| Formula | Case | Method | Remark | ¹⁷O quadrupolar coupling constant C_Q [MHz] |
|---|---|---|---|---|
| low-density amorphous structure of InGaZnO4 at 4.75 grams per cubic centimetre | O atom (bonded to 1 Ga and 2 Zn; 3.96 Å from the defect) at an O vacancy holding one H (charge +1; as H on metal; the missing O was bonded to 2 Ga and 1 Zn; nearest metals Zn at 2.0 Å, Ga at 2.5 Å, Ga at 3.3 Å, In at 3.6 Å and In at 3.7 Å) | HSE06 on r²SCAN geometries | such values missed their lab check; a learned potential made the glass; includes a lasting rearrangement of the glass | 5.10 |